DFT results

Formula & System & Theory & Remark & 0 K thermochemical limit for the reaction [eV] \\
\hline
fragmentation of gaseous TiF2(OH) into TiF2 and OH⁻ upon electron capture & - & PBE0-D3(BJ)//ωB97X-D3(BJ) & not checked against measurements & 3.47 \\
dissociative ionization of gaseous ZrF4(PH3) to ZrF4⁺ + PH3 + 2e⁻ by electron impact & - & B2GP-PLYP-D3(BJ)//ωB97X-D3(BJ) & not checked against measurements & 14.49 \\
gas-phase dissociative ionization e⁻ + Ir(MeCp)(C2H4) → Ir(C2H4) + MeCp⁺ + 2 e⁻ & - & B2GP-PLYP-D3(BJ)//ωB97X-D3(BJ) & not checked against measurements; a ground state's spin is unsure & 12.02 \\
dissociative ionization of gaseous Cr(CO)3 to Cr(CO)2⁺ + CO + 2e⁻ by electron impact & - & ωB97M-V//ωB97X-D3(BJ) & not checked against measurements; a ground state's spin is unsure & 6.43 \\
the gas-phase dissociative electron attachment e⁻ + WO2(OH)2 → WO2(OH)⁻ + OH & - & ωB97M-V//ωB97X-D3(BJ) & not checked against measurements & 2.87 \\
gas-phase dissociative ionization e⁻ + GeMe3Br → GeMe2Br + CH3⁺ + 2 e⁻ & - & CCSD(T)//ωB97X-D3(BJ) & not checked against measurements & 13.25 \\
dissociative electron attachment to gas-phase MoCl4(NH2) yielding MoCl3(NH2)⁻ + Cl & - & PBE0-D3(BJ)//ωB97X-D3(BJ) & not checked against measurements & 0.20 \\
dissociative ionization of gaseous TaCl5(PH3) to TaCl5⁺ + PH3 + 2e⁻ by electron impact & - & ωB97M-V//ωB97X-D3(BJ) & not checked against measurements & 10.89 \\
gas-phase dissociative ionization e⁻ + GaBr3(SMe2) → GaBr3 + Me2S⁺ + 2 e⁻ & - & B2GP-PLYP-D3(BJ)//ωB97X-D3(BJ) & not checked against measurements & 9.71 \\
the gas-phase dissociative ionization e⁻ + 4-CF3C6H4NH2 → C7H6F2N (SMILES Nc1ccc([C](F)F)cc1) + F⁺ + 2 e⁻ & parent molecule: 4-(trifluoromethyl)aniline & r²SCAN-D4//ωB97X-D3(BJ) & - & 22.44 \\
gas-phase dissociative electron attachment e⁻ + Sn(OMe)2 → Sn(OMe)⁻ + OCH3 & - & r²SCAN-D4//ωB97X-D3(BJ) & not checked against measurements & 2.30 \\
CH2⁺ + HCO + 2e⁻ fragmentation channel of gas-phase CH2CHO under electron impact & parent molecule: vinoxy radical & CCSD(T)//ωB97X-D3(BJ) & not checked against measurements & 14.53 \\